First-principles data

According to HSE06 on r²SCAN geometries, a Ga atom (bonded to 5 O; 2.62 Å from the defect) at an O vacancy holding two H (charge +2; as one H on metal and a hydroxyl; the missing O was bonded to 2 In, 1 Ga and 1 Zn; nearest metals Ga at 1.7 Å, In at 2.2 Å, Zn at 2.6 Å, In at 2.7 Å and Ga at 3.7 Å) in amorphous indium gallium zinc oxide with an atomic ratio of In:Ga:Zn = 1:3:2 (remark: such values missed their lab check; a learned potential made the glass) has a C_Q(⁷¹Ga) of 16.7 MHz.